| crystal | space group | case | functional | remark | result |
|---|---|---|---|---|---|
| Cu | Fm-3m | under a constant hydrostatic pressure of 4 GPa, in shear on (111) along [11-2], other stresses relaxed, stress and strain counted from the hydrostatic state | r²SCAN | - | relative change in shear-plane spacing at 1.4% shear strain 0.0 %; relative change in shear-plane spacing at 3.5% shear strain 0.0 %; relative change in shear-plane spacing at 7% shear strain 0.1 %; relative change in shear-plane spacing at 10.5% shear strain 0.2 %; relative change in shear-plane spacing at 12.2% shear strain 0.2 %; relative change in shear-plane spacing at 14% shear strain 0.2 % |
| [-111] symmetric tilt GB Σ13(431) of fcc-Au | - | - | r²SCAN | not checked against measurements; may depend on the cell's size | work of separation into two free surfaces 1.72 J m⁻² |